DFT results

With LDA, we obtain for substitutional gold on the iridium site in D019 Ir3Mo (1 out of 18) an electronic density of states near the Fermi level (within about 0.4 eV) of 0.699 states/eV per atom.
With rev-vdW-DF2, we obtain for Pt4BaB4 (001) (I4/m) (t_film = 7.0 Å) (remark: doubtful: it includes the strain energy of another functional's geometry) a surface energy of 1.53 J/m^2.
Calculations on a neutral La vacancy in LaNi2Si2 (P4/nmm) (30-atom cell, from the pure elements) with GGA-PBEsol yield a defect formation energy of 4.74 eV.
With GGA-PBEsol, we obtain for Ti7Co6 (R-3m) an a-axis length of 4.865 Å, a cell length c of 24.56 Å, a crystallographic density Dx of 6.815 g/cc, a mean nearest-neighbor separation of 2.463 Å and a mean separation ⟨d⟩ between cobalt and its 12 closest neighbors of 2.579 Å.
Calculations on PtRh2Fe (100) (I-4m2) (t_film = 3.8 Å) with PBEsol+DMFT yield a largest screened d-shell local moment in the paramagnetic phase of 2.915 μB and a maximum short-time (τ = 0) d-shell moment of 3.058 μB.
With LDA, we obtain for substitutional iridium on the osmium site in OsHCl6 (C2/m) (1 out of 4) (remark: doubtful: it includes the strain energy of another functional's geometry) a substitution energy E_sub of 0.16 eV.
With HSE06+D3(BJ), we obtain for neutral interstitial fluorine in ZnSn3Cd2O6 (Cm) (24-atom supercell, elemental reference states) (remark: doubtful: it includes the strain energy of another functional's geometry) a defect formation energy of -2.94 eV.
Calculations on In4Co2Sc5 (100) (Pbam) (t_film = 7.5 Å) with LDA yield an electronic density of states near the Fermi level (within about 0.2 eV) of 0.754 states/eV per atom.
With HSE06, we obtain for MoFr2OCl5 (100) (I4mm) (t_film = 3.6 Å) a CBM depth below vacuum of 3.65 eV.
Calculations on a neutral magnesium antisite on the palladium site in CuPdMgO4 (Imma) (supercell size: 28 atoms) with r²SCAN yield a total magnetization of the cell of 6 μB and a largest local magnetic moment (spin contribution) of 0.860 μB.
With r²SCAN, we obtain for a (11-20) slab of BiSn3LiTe5 (around 9 Å in thickness, indices relative to the ordered structure's axes, outermost Sn exchanged for Ge) an ionisation energy of 4.69 eV.
With LDA, we obtain for substitutional tin on the selenium site (site 2 of 2) in γ-indium monoselenide (R3m) (1 out of 14) a total magnetization of the cell of 0.009 μB and a largest local magnetic moment (spin contribution) of 0.001 μB.